{"compound": "monoclinic Ba2GaPbN", "space_group": "#11", "method": "r2SCAN+rVV10", "modulus of rigidity (G) [GPa]": 23, "E [GPa]": 58}
{"compound": "Tb3RhGe3", "space_group": "C2/m", "method": "DFT-r2SCAN", "modulus of rigidity (G) [GPa]": 57, "E [GPa]": 143}